First-principles data

| compound | space group | system | method | remark | result |
|---|---|---|---|---|---|
| Al<sub>4</sub>CuCo | R-3m, No. 166 | on the lattice of PtCuAl4 | r²SCAN | - | density of electronic states g(E) within roughly 0.2 eV on either side of the Fermi level 0.495 states/eV per atom; Drude ħω_p (rms average over x, y and z) 6.093 eV; unscreened plasma energy in the basal plane 6.459 eV; c-axis Drude plasma frequency 5.286 eV; direction-averaged ρλ 9.789 10⁻¹⁶ Ω m²; resistivity–mean free path product in the basal plane 8.971 10⁻¹⁶ Ω m² |
| GaCuRhCa<sub>2</sub> | Imm2, No. 44 | at 1.5 GPa | HISS | - | density of electronic states g(E) within roughly 0.2 eV on either side of the Fermi level 0.353 states/eV per atom |
| ordered Nb<sub>0.5</sub>Ta<sub>0.5</sub>Mo<sub>2</sub> | P3m1, No. 156 | - | r²SCAN | - | density of electronic states g(E) within roughly 0.2 eV on either side of the Fermi level 0.462 states/eV per atom; Drude ħω_p (rms average over x, y and z) 7.205 eV; unscreened plasma energy in the basal plane 7.500 eV; c-axis Drude plasma frequency 6.573 eV; direction-averaged ρλ 8.155 10⁻¹⁶ Ω m²; resistivity–mean free path product in the basal plane 7.655 10⁻¹⁶ Ω m² |
| PtRuMoW | Pmmm, No. 47 | - | HSE12s+SOC | - | density of electronic states g(E) within roughly 0.2 eV on either side of the Fermi level 0.442 states/eV per atom; average Fermi velocity 7.013 10⁵ m/s |
| SnCuLi<sub>2</sub> | F-43m, No. 216 | - | r²SCAN | - | density of electronic states g(E) within roughly 0.2 eV on either side of the Fermi level 0.252 states/eV per atom; average Fermi velocity 10.22 10⁵ m/s |
| Al<sub>3</sub>Cu | Pm-3n, No. 223 | - | HSE06 | - | density of electronic states g(E) within roughly 0.2 eV on either side of the Fermi level 0.297 states/eV per atom |
| GaPtSrBa | R3m, No. 160 | at 2 GPa | r²SCAN | - | density of electronic states g(E) within roughly 0.2 eV on either side of the Fermi level 0.975 states/eV per atom; average Fermi velocity 3.084 10⁵ m/s |
| Al<sub>4</sub>CuAg | P3m1, No. 156 | - | HSE03 | doubtful | density of electronic states g(E) within roughly 0.2 eV on either side of the Fermi level 0.249 states/eV per atom |
| GaLa<sub>2</sub>Si | Pmc2<sub>1</sub>, No. 26 | - | PBEsol | - | density of electronic states g(E) within roughly 0.2 eV on either side of the Fermi level 0.959 states/eV per atom; polycrystalline shear modulus in the Voigt-Reuss-Hill approximation 31.79 GPa; polycrystalline Young's modulus (Hill) 81.76 GPa; Hill-averaged Poisson ratio 0.286; longitudinal sound velocity v<sub>l</sub> (polycrystalline) 4.179 km/s; S-wave velocity of the polycrystalline material 2.288 km/s |
| Zr<sub>2</sub>SnSe<sub>3</sub>Te<sub>3</sub> | Cm, No. 8 | - | PBEsol | - | density of electronic states g(E) within roughly 0.2 eV on either side of the Fermi level 0.293 states/eV per atom |
| AgCu<sub>3</sub> | I4/mmm, No. 139 | - | PBEsol | - | density of electronic states g(E) within roughly 0.2 eV on either side of the Fermi level 0.290 states/eV per atom; average Fermi velocity 10.94 10⁵ m/s; Drude ħω_p (rms average over x, y and z) 8.808 eV; unscreened plasma energy in the basal plane 8.703 eV; c-axis Drude plasma frequency 9.015 eV; direction-averaged ρλ 7.259 10⁻¹⁶ Ω m² |
| YAl<sub>2</sub> | I4/mmm, No. 139 | - | HSE06 | - | density of electronic states g(E) within roughly 0.2 eV on either side of the Fermi level 0.610 states/eV per atom; average Fermi velocity 6.193 10⁵ m/s |